Computed values

formula & space group & case & method & calculated band gap E_g [eV] & expt. \\
\hline
CdAl2SeTe3 & P1, no. 1 & - & LDA & 1.52 & - \\
β-MoB2 & R-3m, no. 166 & under 2.5 GPa pressure & PBEsol & 0.00 & MoB2 (hexagonal, P6/mmm) at ambient pressure: band gap 0 eV (metallic, no gap) \\
GaAlN2 & P-4m2 & at 5 GPa & HSE06 & 4.27 & - \\
SrCa5O6 & C2/m & -1.5% biaxial strain in the (001) plane, other dimensions held & GW (G0W0 from PBEsol) & 5.65 & - \\